Relaxed structures from a DFT study of H on N's site at the threading mixed (a+c) dislocation in AlN (P63mc)

They can include metastable forms and reference structures, such as a clean host or a free molecule. Learned potentials proposed many of the starting structures, and made any amorphous part.

The defect in the dipole's cell (Al336HN335, charge -2), relaxed in r2SCAN:
672
Lattice="18.421 -18.8895 1.8583 18.7425 18.8895 -2.6399 0 0 9.9566" pbc="T T T"
N 21.332 8.973 -1.516
N 22.914 11.644 -1.525
N 16.739 11.72 -1.46
Al 27.516 7.229 -1.373
N 19.856 11.687 -1.404
Al 25.953 9.845 -1.249
Al 13.491 9.967 -1.197
N 15.531 14.43 -1.194
N 18.56 14.411 -1.189
N 21.603 14.367 -1.248
Al 24.465 7.188 -1.066
Al 26.138 4.546 -1.035
Al 15.112 7.215 -1.016
Al 22.893 9.859 -0.983
Al 24.475 12.514 -0.997
Al 18.271 7.212 -0.888
Al 21.388 7.192 -0.906
Al 16.665 9.913 -0.942
Al 19.8 9.887 -0.88
Al 15.169 12.627 -0.893
N 20.424 17.097 -0.932
N 17.355 17.158 -0.889
Al 27.907 1.954 -0.807
Al 16.839 4.523 -0.808
Al 19.973 4.518 -0.776
Al 23.07 4.508 -0.846
Al 18.319 12.595 -0.765
Al 21.423 12.562 -0.797
Al 24.842 1.832 -0.689
Al 34.485 1.055 -0.594
Al 31.287 1.292 -0.604
Al 18.677 1.826 -0.589
Al 21.765 1.817 -0.617
Al 29.582 -0.618 -0.53
H 30.465 2.834 -0.509
Al 17.065 15.333 -0.493
Al 20.121 15.283 -0.53
Al 26.645 -0.842 -0.444
N 31.889 4.796 -0.316
Al 18.929 18.013 -0.227
Al 9.441 0.456 -0.069
Al 33.366 3.735 -0.105
Al 28.568 -3.542 -0.045
N 7.086 4.4 -0.019
Al 6.553 0.776 0.065
Al 3.494 0.866 0.083
Al 13.178 -3.672 0.242
N 8.824 7.071 0.276
Al 30.31 -6.12 0.367
Al 5.42 3.53 0.393
N 28.964 4.731 0.362
N 10.39 9.871 0.391
N 10.373 4.258 0.469
N 27.449 7.27 0.508
Al 8.616 3.43 0.598
N 11.964 7.102 0.625
N 25.905 9.884 0.637
Al 11.77 -6.365 0.724
N 8.73 -4.667 0.651
Al 30.546 3.886 0.673
Al 7.185 6.195 0.687
N 13.52 9.935 0.724
N 7.186 -7.285 0.812
N 26.091 4.537 0.848
N 24.437 7.198 0.821
Al 29.031 6.433 0.95
N 15.131 7.193 0.898
N 22.867 9.879 0.909
N 24.422 12.559 0.891
Al 10.26 -9.01 0.999
Al 10.279 -3.87 1.017
N 32.757 -1.516 1.039
N 13.679 4.41 0.951
N 23.066 4.498 1.048
Al 10.361 6.12 1.021
N 18.281 7.206 1.017
N 21.383 7.193 0.99
N 16.675 9.919 0.968
N 19.794 9.899 1.021
N 15.16 12.646 1.012
Al 32.497 -3.349 1.055
N 27.964 1.938 1.084
N 16.859 4.499 1.1
N 19.985 4.504 1.125
Al 27.478 9.016 1.071
N 18.298 12.617 1.139
N 21.388 12.591 1.1
Al 8.75 -6.414 1.223
N 5.845 -4.585 1.189
N 24.868 1.813 1.207
Al 11.933 8.972 1.151
N 29.578 -0.63 1.341
N 34.52 1.063 1.312
N 31.447 1.242 1.31
N 12.498 1.614 1.324
N 15.602 1.769 1.306
N 18.697 1.806 1.312
N 21.785 1.801 1.283
Al 26.009 6.326 1.325
Al 13.495 11.789 1.308
N 26.649 -0.858 1.447
Al 27.691 3.738 1.409
Al 13.557 6.264 1.399
Al 15.071 9.034 1.443
Al 24.423 8.972 1.39
N 20.045 15.321 1.368
N 16.937 15.363 1.397
N 7.804 -1.972 1.512
N 20.506 -0.903 1.512
N 23.581 -0.904 1.481
Al 12.158 3.446 1.531
Al 22.948 6.295 1.55
N 4.746 -1.841 1.629
N 11.318 -1.329 1.636
N 14.346 -0.987 1.633
N 17.428 -0.909 1.559
Al 24.644 3.619 1.635
Al 16.717 6.322 1.588
Al 19.85 6.311 1.633
Al 18.227 9.014 1.587
Al 21.344 8.983 1.566
Al 22.92 11.644 1.564
Al 16.691 11.729 1.622
N 22.313 -14.398 1.716
N 19.199 -14.335 1.74
Al 7.397 -3.752 1.749
N 19.224 -3.606 1.738
N 22.306 -3.619 1.699
N 25.416 -3.605 1.729
Al 34.323 -0.762 1.713
Al 15.323 3.591 1.707
Al 21.564 3.609 1.743
Al 19.835 11.685 1.674
Al 15.228 14.466 1.749
N 18.869 18.054 1.672
Al 31.347 -0.576 1.833
N 9.413 0.486 1.794
Al 26.485 0.973 1.832
Al 18.456 3.62 1.766
N 33.362 3.777 1.77
Al 21.56 14.353 1.835
N 16.142 -14.255 1.902
N 24.065 -11.755 1.916
N 20.921 -11.693 1.87
N 22.532 -9.033 1.913
N 20.921 -6.319 1.855
N 24.036 -6.338 1.87
N 16.166 -3.622 1.861
N 28.597 -3.535 1.859
Al 23.372 0.91 1.914
Al 29.59 1.293 1.885
Al 18.461 14.394 1.882
Al 18.832 -17.966 1.978
N 17.83 -11.639 1.978
N 25.673 -9.059 2.014
N 19.422 -8.991 1.952
N 17.837 -6.297 1.956
N 27.18 -6.307 2.005
Al 4.42 -3.65 2.009
N 6.562 0.814 1.955
Al 14.124 0.844 2.005
N 3.515 0.894 1.983
Al 17.193 0.907 1.981
Al 20.278 0.91 1.959
Al 33.006 1.983 2.05
N 16.349 -8.958 2.135
N 13.152 -3.748 2.108
Al 25.175 -1.779 2.14
Al 28.27 -1.703 2.115
Al 20.37 17.076 2.141
Al 20.718 -15.3 2.228
N 14.779 -6.326 2.191
Al 19.006 -1.796 2.194
Al 22.085 -1.803 2.153
Al 11.173 0.528 2.178
Al 17.289 17.131 2.193
Al 17.648 -15.243 2.318
N 14.784 -11.561 2.257
N 30.39 -6.204 2.289
Al 15.941 -1.814 2.279
Al 9.487 -1.48 2.342
Al 6.352 -1.02 2.296
N 5.443 3.563 2.3
Al 22.46 -12.628 2.421
Al 17.73 -4.498 2.446
Al 20.791 -4.509 2.354
Al 23.895 -4.512 2.351
Al 27.054 -4.456 2.445
Al 12.897 -1.96 2.4
Al 3.259 -0.927 2.365
Al 19.363 -12.583 2.457
Al 20.971 -9.91 2.503
Al 24.09 -9.947 2.531
N 13.272 -8.948 2.463
Al 19.395 -7.2 2.515
Al 22.488 -7.223 2.466
Al 25.624 -7.221 2.544
N 8.63 3.432 2.489
N 30.426 3.682 2.465
Al 17.895 -9.877 2.621
N 11.718 -6.33 2.602
N 7.206 6.204 2.595
Al 16.307 -12.527 2.652
N 11.725 -11.552 2.691
Al 27.235 -9.967 2.707
Al 16.345 -7.189 2.696
Al 14.717 -4.54 2.658
Al 8.189 1.594 2.654
Al 5.106 1.736 2.669
Al 2.022 1.797 2.684
Al 28.789 -7.143 2.76
N 10.15 -3.653 2.788
Al 31.944 4.601 2.809
N 28.981 6.331 2.836
N 8.822 8.887 2.763
Al 14.847 -9.827 2.893
N 10.205 -8.977 2.879
Al 30.333 -4.363 2.889
N 32.144 -3.49 2.928
N 10.416 6.112 2.944
Al 13.3 -7.193 3.024
Al 7.086 4.364 3.044
N 27.437 8.969 2.954
Al 13.305 -12.425 3.057
N 8.692 -6.355 3.102
Al 11.708 -4.546 3.117
N 11.972 8.943 3.07
N 25.95 6.295 3.214
N 13.535 11.794 3.225
Al 11.793 -9.827 3.29
N 27.571 3.655 3.292
N 13.589 6.241 3.31
Al 8.793 7.065 3.338
N 24.387 8.955 3.28
N 12.143 3.45 3.424
N 22.905 6.274 3.446
N 15.097 9.025 3.355
Al 10.267 -7.237 3.472
N 24.571 3.584 3.53
Al 29.172 4.551 3.525
N 16.716 6.306 3.494
N 19.826 6.295 3.534
N 18.229 9.015 3.491
N 21.327 8.978 3.463
Al 10.352 9.868 3.459
N 22.908 11.648 3.454
N 16.715 11.755 3.53
N 7.292 -3.663 3.615
N 34.228 -0.769 3.597
N 15.303 3.567 3.614
N 21.512 3.581 3.643
Al 10.415 4.294 3.555
Al 27.511 7.212 3.599
N 19.845 11.697 3.575
N 31.319 -0.567 3.713
N 26.397 0.925 3.735
N 18.422 3.594 3.67
Al 11.948 7.127 3.687
Al 25.952 9.842 3.731
N 21.584 14.373 3.728
N 15.326 14.552 3.712
Al 8.844 -4.622 3.771
N 23.307 0.875 3.814
N 29.472 1.205 3.753
Al 13.489 9.967 3.792
N 18.51 14.426 3.777
N 18.859 -17.942 3.883
Al 7.227 -7.261 3.912
N 4.343 -3.601 3.9
N 14.097 0.806 3.901
N 17.155 0.872 3.88
N 20.228 0.877 3.859
N 32.988 2.047 3.935
Al 26.101 4.553 3.944
Al 24.457 7.191 3.913
N 25.114 -1.816 4.042
N 28.196 -1.742 4.012
Al 13.656 4.461 4.012
Al 15.111 7.218 3.963
Al 16.654 9.933 4.035
Al 22.889 9.862 3.995
Al 24.473 12.514 3.981
N 20.403 17.107 4.042
N 20.736 -15.274 4.131
N 18.957 -1.831 4.092
N 22.031 -1.836 4.054
Al 32.626 -1.714 4.125
N 11.153 0.557 4.053
Al 23.055 4.509 4.133
Al 18.266 7.219 4.09
Al 21.382 7.196 4.072
Al 19.796 9.894 4.097
Al 15.136 12.7 4.061
N 17.319 17.191 4.092
N 17.659 -15.218 4.213
N 15.895 -1.855 4.175
N 9.428 -1.375 4.243
N 6.292 -0.964 4.198
Al 27.881 1.965 4.186
Al 16.837 4.524 4.17
Al 19.967 4.52 4.202
Al 18.31 12.609 4.217
Al 21.418 12.566 4.181
N 22.469 -12.608 4.323
Al 5.846 -4.602 4.288
N 17.678 -4.53 4.339
N 20.742 -4.536 4.252
N 23.832 -4.544 4.253
N 26.927 -4.504 4.34
N 12.876 -2.018 4.278
N 3.199 -0.88 4.264
Al 31.315 1.279 4.312
Al 24.841 1.831 4.28
N 19.36 -12.564 4.353
N 24.088 -9.95 4.437
N 20.958 -9.906 4.401
N 19.359 -7.213 4.41
N 22.462 -7.238 4.368
Al 29.585 -0.612 4.397
Al 34.442 0.987 4.377
Al 12.499 1.686 4.394
Al 15.586 1.802 4.38
Al 18.676 1.826 4.388
Al 21.763 1.817 4.36
Al 20.1 15.289 4.442
Al 17.005 15.358 4.448
N 16.291 -12.511 4.536
N 17.867 -9.873 4.512
N 25.603 -7.251 4.453
N 14.649 -4.58 4.541
Al 26.631 -0.836 4.525
N 8.138 1.656 4.545
Al 17.366 -17.028 4.612
N 16.293 -7.208 4.584
N 29.943 -4.535 4.627
Al 7.745 -2.043 4.612
Al 17.413 -0.885 4.637
Al 20.487 -0.886 4.59
Al 23.562 -0.887 4.56
N 1.975 1.838 4.585
N 5.065 1.782 4.568
N 28.758 -7.244 4.67
Al 4.702 -1.869 4.707
Al 11.286 -1.208 4.731
Al 14.333 -0.943 4.71
N 31.856 4.699 4.676
Al 19.23 -14.374 4.825
Al 22.33 -14.427 4.791
N 14.799 -9.849 4.777
Al 19.21 -3.592 4.819
Al 22.28 -3.606 4.775
Al 25.363 -3.591 4.799
Al 18.911 18.02 4.76
N 13.253 -12.486 4.93
Al 20.933 -11.708 4.949
N 13.238 -7.228 4.907
Al 20.914 -6.31 4.932
Al 24.019 -6.325 4.941
Al 16.164 -3.599 4.948
Al 28.471 -3.548 4.916
Al 9.438 0.457 4.91
Al 33.381 3.708 4.892
Al 16.182 -14.316 4.981
Al 24.059 -11.765 4.985
Al 19.43 -8.994 5.034
Al 22.528 -9.031 4.987
Al 17.841 -6.29 5.041
N 11.621 -4.63 4.985
Al 6.548 0.777 5.044
N 7.083 4.399 4.959
Al 17.858 -11.663 5.064
Al 25.655 -9.054 5.08
Al 27.155 -6.283 5.061
Al 3.485 0.865 5.063
N 11.743 -9.873 5.17
Al 16.368 -8.972 5.227
Al 13.176 -3.675 5.222
Al 14.797 -6.314 5.287
N 8.822 7.068 5.255
Al 14.822 -11.624 5.354
N 10.209 -7.279 5.35
Al 30.267 -6.174 5.377
Al 5.417 3.53 5.372
N 10.373 4.258 5.449
N 29.084 4.54 5.43
N 10.381 9.863 5.374
N 27.473 7.214 5.478
Al 13.312 -8.981 5.56
N 8.727 -4.67 5.631
Al 8.614 3.43 5.576
N 11.966 7.106 5.605
N 25.919 9.863 5.615
Al 11.769 -6.371 5.704
Al 7.183 6.192 5.665
N 13.524 9.957 5.709
Al 11.798 -11.629 5.799
N 7.183 -7.286 5.792
N 26.092 4.527 5.83
N 24.445 7.189 5.802
Al 30.683 3.742 5.882
N 13.679 4.411 5.93
Al 29.06 6.345 5.89
N 15.13 7.198 5.876
N 16.676 9.924 5.942
N 22.873 9.873 5.887
N 24.432 12.549 5.868
Al 10.263 -9.024 5.98
Al 10.278 -3.876 5.996
N 32.704 -1.609 6.022
N 23.063 4.497 6.027
Al 10.362 6.121 5.999
N 18.28 7.207 5.994
N 21.385 7.191 5.969
Al 27.494 8.977 6.04
N 19.799 9.894 5.997
N 15.194 12.723 5.981
N 27.912 1.872 6.072
N 31.155 1.901 6.125
N 16.858 4.5 6.079
N 19.983 4.504 6.103
Al 11.937 8.981 6.128
N 18.322 12.615 6.122
N 21.4 12.587 6.078
Al 8.751 -6.419 6.202
N 5.838 -4.584 6.168
N 24.852 1.808 6.181
N 29.583 -0.68 6.269
N 34.418 1.091 6.278
N 12.497 1.615 6.303
N 15.601 1.769 6.284
N 18.694 1.806 6.29
N 21.778 1.801 6.26
Al 26.018 6.314 6.308
Al 13.504 11.841 6.278
N 20.11 15.325 6.339
N 17.121 15.38 6.344
N 26.621 -0.863 6.427
Al 27.66 3.669 6.368
Al 13.558 6.266 6.377
Al 15.071 9.041 6.421
Al 24.43 8.964 6.368
N 17.309 -16.996 6.51
N 7.8 -1.972 6.49
N 17.425 -0.91 6.537
N 20.501 -0.903 6.49
N 23.57 -0.905 6.46
Al 12.158 3.447 6.508
Al 22.95 6.293 6.528
Al 21.348 8.979 6.544
Al 22.93 11.637 6.541
N 4.737 -1.839 6.606
N 11.316 -1.329 6.614
N 14.344 -0.988 6.612
Al 24.637 3.614 6.613
Al 16.717 6.324 6.566
Al 19.85 6.311 6.611
Al 18.228 9.014 6.564
Al 16.702 11.729 6.586
N 22.308 -14.4 6.695
N 19.192 -14.343 6.72
Al 7.395 -3.753 6.726
N 19.218 -3.608 6.717
N 22.291 -3.621 6.677
N 25.372 -3.613 6.707
Al 32.439 -3.394 6.663
Al 34.254 -0.748 6.676
Al 15.322 3.592 6.686
Al 18.455 3.62 6.745
Al 21.561 3.608 6.722
Al 19.849 11.674 6.653
N 18.916 18.067 6.655
N 20.918 -11.696 6.848
N 20.916 -6.322 6.833
N 24.025 -6.343 6.848
N 16.163 -3.624 6.84
N 28.438 -3.524 6.811
N 9.412 0.486 6.773
Al 26.445 0.956 6.831
Al 29.529 1.118 6.799
N 33.347 3.826 6.781
Al 21.598 14.347 6.813
N 16.134 -14.268 6.871
N 24.062 -11.758 6.894
N 19.418 -8.994 6.931
N 22.529 -9.037 6.891
N 17.833 -6.301 6.934
N 6.557 0.815 6.933
Al 20.274 0.91 6.937
Al 23.36 0.909 6.893
Al 18.565 14.389 6.861
Al 15.546 14.485 6.882
Al 18.817 -17.978 6.963
N 17.826 -11.644 6.955
N 25.669 -9.066 6.991
N 27.16 -6.313 6.978
Al 4.412 -3.649 6.985
Al 31.127 -1.303 6.978
Al 14.123 0.844 6.984
N 3.503 0.896 6.961
Al 17.191 0.907 6.96
Al 32.919 2.042 7.033
N 16.342 -8.968 7.114
N 13.151 -3.751 7.087
Al 22.076 -1.806 7.133
Al 25.152 -1.79 7.121
Al 28.206 -1.707 7.1
Al 20.402 17.076 7.121
Al 20.712 -15.304 7.207
N 14.771 -11.589 7.234
N 14.776 -6.331 7.17
Al 19.002 -1.797 7.173
Al 11.171 0.528 7.156
Al 17.341 17.146 7.154
Al 17.637 -15.26 7.29
N 30.334 -6.218 7.284
Al 20.782 -4.512 7.334
Al 23.87 -4.519 7.333
Al 15.939 -1.815 7.257
Al 9.486 -1.48 7.319
Al 6.348 -1.02 7.274
Al 3.25 -0.926 7.342
N 5.439 3.564 7.278
Al 19.359 -12.588 7.435
Al 22.458 -12.63 7.4
N 13.268 -8.963 7.442
Al 22.482 -7.228 7.445
Al 17.727 -4.5 7.425
Al 26.982 -4.471 7.431
Al 12.896 -1.962 7.378
Al 24.086 -9.951 7.509
Al 20.968 -9.913 7.481
Al 19.391 -7.203 7.493
Al 25.613 -7.23 7.518
N 8.628 3.433 7.466
Al 16.306 -12.539 7.627
Al 17.892 -9.881 7.599
N 11.718 -6.338 7.581
Al 14.715 -4.544 7.636
Al 30.15 -4.275 7.615
Al 8.187 1.594 7.632
Al 5.101 1.737 7.647
N 7.207 6.207 7.574
N 11.729 -11.591 7.669
Al 27.23 -9.973 7.688
Al 16.341 -7.195 7.674
Al 28.765 -7.159 7.744
Al 2.008 1.799 7.662
N 8.828 8.898 7.744
N 10.153 -3.658 7.765
Al 31.913 4.731 7.794
N 28.992 6.379 7.767
Al 14.842 -9.846 7.868
N 10.211 -8.996 7.857
N 10.416 6.114 7.921
N 27.44 8.973 7.925
Al 13.299 -12.485 8.019
Al 13.298 -7.203 8.002
Al 7.086 4.366 8.022
N 11.974 8.949 8.045
N 8.698 -6.364 8.079
Al 11.709 -4.552 8.095
N 27.631 3.642 8.233
N 25.97 6.29 8.197
N 13.561 11.799 8.192
Al 11.795 -9.856 8.265
N 13.589 6.242 8.288
Al 8.795 7.071 8.317
N 15.101 9.021 8.333
N 24.393 8.951 8.257
Al 10.27 -7.252 8.448
N 12.143 3.451 8.402
N 22.914 6.271 8.423
Al 10.362 9.886 8.437
N 32.732 -3.167 8.499
N 24.596 3.584 8.507
Al 10.416 4.296 8.533
Al 29.149 4.661 8.478
N 16.718 6.304 8.473
N 19.832 6.292 8.512
N 18.237 9.003 8.467
N 7.303 -3.668 8.59
N 34.36 -0.636 8.557
N 29.42 1.094 8.648
N 15.304 3.567 8.592
N 18.425 3.594 8.649
N 21.522 3.581 8.622
Al 8.851 -4.63 8.747
N 31.331 -0.565 8.659
N 26.394 0.928 8.732
Al 11.948 7.13 8.663
N 20.23 0.878 8.838
N 23.31 0.877 8.794
N 18.827 -17.934 8.865
Al 7.237 -7.275 8.887
N 4.369 -3.604 8.875
N 14.098 0.807 8.879
N 17.156 0.873 8.859
N 32.967 2.064 8.918
N 22.037 -1.836 9.034
N 25.125 -1.82 9.023
N 28.215 -1.76 9.001
N 11.154 0.557 9.03
Al 13.656 4.461 8.99
N 20.729 -15.273 9.109
N 18.961 -1.829 9.071
Al 32.815 -1.483 9.136
N 17.64 -15.211 9.184
N 20.75 -4.534 9.232
N 23.852 -4.542 9.238
N 15.898 -1.853 9.152
N 9.433 -1.376 9.22
N 6.303 -0.965 9.175
N 3.221 -0.878 9.241
N 19.36 -12.563 9.33
N 22.469 -12.608 9.301
N 22.466 -7.237 9.347
Al 5.863 -4.609 9.264
N 17.682 -4.526 9.317
N 26.987 -4.502 9.341
N 12.878 -2.016 9.255
N 20.96 -9.905 9.379
N 24.09 -9.949 9.415
N 19.363 -7.21 9.388
N 25.609 -7.248 9.431
Al 12.5 1.687 9.372
Al 15.587 1.803 9.359
N 16.296 -12.496 9.514
N 17.872 -9.867 9.49
N 14.652 -4.575 9.519
N 30.147 -4.414 9.542
Al 23.57 -0.888 9.54
N 8.141 1.657 9.523
N 5.071 1.784 9.546
Al 17.321 -17.021 9.583
N 16.299 -7.199 9.561
Al 7.752 -2.047 9.59
Al 17.415 -0.884 9.615
Al 20.492 -0.886 9.569
N 1.988 1.845 9.561
N 28.778 -7.205 9.658
Al 4.717 -1.872 9.684
Al 11.289 -1.207 9.709
Al 14.335 -0.942 9.688
Al 19.221 -14.374 9.8
Al 22.327 -14.427 9.769
N 14.81 -9.824 9.751
Al 19.215 -3.59 9.797
Al 22.292 -3.605 9.755
Al 25.396 -3.591 9.786
N 13.265 -12.4 9.893
Al 20.934 -11.707 9.927
N 13.241 -7.217 9.884
Al 20.917 -6.308 9.912
Al 24.024 -6.325 9.921
Al 16.167 -3.596 9.925
Al 16.184 -14.294 9.975
Al 24.059 -11.764 9.964
Al 17.865 -11.656 10.043
Al 19.434 -8.991 10.013
Al 22.529 -9.03 9.967
Al 17.845 -6.285 10.018
N 11.622 -4.625 9.963
N 11.744 -9.842 10.144
Al 25.657 -9.052 10.061
Al 27.157 -6.285 10.052
Al 16.377 -8.958 10.203
Al 14.84 -11.588 10.331
N 10.209 -7.27 10.327
Al 14.801 -6.308 10.264
Al 13.318 -8.965 10.535
Al 11.8 -11.582 10.769
N 17.336 -16.957 11.48
